According to transition-state theory on rev-vdW-DF2//r²SCAN+rVV10, the reaction GaCH3(g) + NH2* → NH(GaH(CH3))* (insertion in a surface bond) at a surface Ga atom on GaN(0001) with H background coverage around the reaction site (0.75 ML H coverage, H on an adjacent Ga, 1.05 nm² surface cell) (remark: not checked against measurements; a higher saddle may lie on the way; the surface rearranged as it relaxed) has a log10 of the number of barrier crossings per second per free site from the gas at 1 Torr, 900 °C of 2.9, a log10 of the number of barrier crossings per second per free site from the gas at 1 Torr, 1100 °C of 2.8, a log10 of the rate coefficient in s⁻¹ for crossing the barrier out of the adsorbed state at 700 °C of 1.5, a log10 of the rate coefficient in s⁻¹ for crossing the barrier out of the adsorbed state at 900 °C of 3.4 and a log10 of the rate coefficient in s⁻¹ for crossing the barrier out of the adsorbed state at 1100 °C of 4.8.